## bare molybdenum(110), reaction Mo(CO)6 → Mo(CO)6* (between the inhibitors) at a full inhibitor layer of (dimethylamino)trimethylsilane (bound by SiMe3(NMe2) → SiC5H14N* + ½ H2; 2.0 per nm²), 1.54 nm² cell, gas at 10 Pa
transition-state theory on rev-vdW-DF2//r²SCAN+rVV10 results
remark: not checked against measurements; from a constrained structure, not a true saddle; its electronic state is in doubt; other bonds change too; the inhibitors move aside, over an unknown barrier; the top may be a constrained point on the way into the layer; with estimated vibrations
log10 of the net rate per site in s⁻¹, ignoring competing reactions (150 °C): -8.5
log10 of the net rate per site in s⁻¹, ignoring competing reactions (250 °C): -7.3
log10 of the net rate per site in s⁻¹, ignoring competing reactions (350 °C): -6.3

## bare ruthenium(0001), reaction Hf(NEtMe)4 → Hf(NEtMe)3* + NEtMe* (Hf(NEtMe)4 = tetrakis(ethylmethylamido)hafnium) at a full inhibitor layer of butylphosphonic acid (bound by BuPO3H2 → PC4H10O3* + ½ H2; 5.7 per nm²), less one molecule per cell,, 1.57 nm² cell, gas at 10 Pa
transition-state theory on optB88-vdW//r²SCAN+rVV10 results
remark: not checked against measurements; a surface atom is drawn up, over an unknown barrier; from a constrained structure, not a true saddle; the final products' energy is unknown; the reference layer relaxed to a lower form; with estimated vibrations
log10 of the net rate per site in s⁻¹, ignoring competing reactions (150 °C): -72.5
log10 of the net rate per site in s⁻¹, ignoring competing reactions (250 °C): -60.0
log10 of the net rate per site in s⁻¹, ignoring competing reactions (350 °C): -51.5